Calculated properties

Q: What does r²SCAN on r²SCAN+rVV10 geometries give for a surface Al atom (bonded to 3 N, and to Cl of the adsorbate; 1.8 Å below the adsorbate-free surface's top heavy atom) beside intact adsorbed SiMe3Cl on AlN(0001) surface with three F atoms per four surface Al atoms (adsorption density 1.00 nm⁻²) (remark: the slab has an unscreened polarization field; at best metastable, as a reacted form is lower; a bond of the surface opens)?
A: The ground-state Bader charge of Al is 2.39 e and the atoms-in-molecules (AIM) charge on Al with the core vacancy present and its charge counted is 2.62 e.

Task: estimate the RPBE result for N at the Σ3 (112)[1-10] symmetric tilt grain boundary (coherent twin) in bcc W (1.36 solute atoms per nm²) (remark: the same calculation in r2SCAN missed its lab check).
Answer: most negative segregation energy among the sites, from the most stable site in bulk W (negative = attractive) -1.68 eV

Task: estimate the r²SCAN+rVV10 result for a shorted metal-ferroelectric-metal structure of Pca2_1 Hf0.5Zr0.5O2(001) with Ni(111) as top and bottom electrodes (8-cation-plane ordered-alloy film, fcc Ni electrodes strained to the film's in-plane lattice, abrupt monodomain model, P referenced to cubic fluorite, interface at the head of P) (remark: not checked against measurements).
Answer: out-of-plane separation Δz between the film's outermost cations and the electrode's terminating plane 2.34 Å, rumpling of the electrode's first atomic plane 0.42 Å, σ_Bader (electrode half next to the interface) -1.42 e/nm², mean magnetic moment in the electrode's first plane 0.63 μB, average Bader charge per O atom in the film's outermost O layer -1.26 e and height of the film's outermost O atom relative to its last cation plane 0.58 Å

Task: estimate the PBEsol ΔSCF on r²SCAN geometries result for Cd on Ga's site next to O on N's site in wurtzite GaN [P63mc] (charge 0, atom: O with 3 Ga at 1.95 to 1.97 Å and 1 Cd at 2.28 Å, part of the defect) (remark: such values missed their lab check).
Answer: O 1s binding energy minus that of oxygen substituting for nitrogen in charge state +1 -0.74 eV

Q: What does binary-encounter-Bethe (BEB) theory on G0W0 levels//ωB97X-D3(BJ) give for gaseous Cu(nacnac)(CO) (name: carbonyl(N,N'-dimethyl-2,4-pentanediiminato)copper) (remark: not checked against measurements)?
A: The total electron ionization (EI) cross-section maximum is 30.1 Å² and the electron energy at the ionization cross section maximum is 83 eV.

Task: estimate the optB88-vdW//rev-vdW-DF2 result for CH3CH2OH(ads) → CH3CH2O(ads) + H(ads) on Ir(111) at a CH2CHCH2 precoverage of 2.9 nm⁻² (supercell area of 1.03 nm²) (remark: the same calculation in rev-vdW-DF2 missed its lab check on clean surfaces' barriers).
Answer: activation barrier relative to the adsorbed reactant 0.72 eV

Q: What does B2GP-PLYP-D3(BJ)//ωB97X-D3(BJ) give for the AlCl2(hmds) + e⁻ → AlCl2⁻ + hmds DEA channel in the gas phase (hmds: bis(trimethylsilyl)amido) (remark: not checked against measurements)?
A: The thermodynamic threshold energy at 0 K is 2.69 eV.

Task: estimate the HSE06 result for a Si dangling bond (backed by three Si) near the interface of SiO2 on Si(001) (model 3) (0.8 Å into the Si from interface 2, total charge 0, reaction: Si• + HCl → Si-Cl + H) (remark: one path at one site in one model; the released atom ends up bonded, not free; may include a change elsewhere in the stack; not checked against measurements).
Answer: barrier height for the reverse reaction 1.10 eV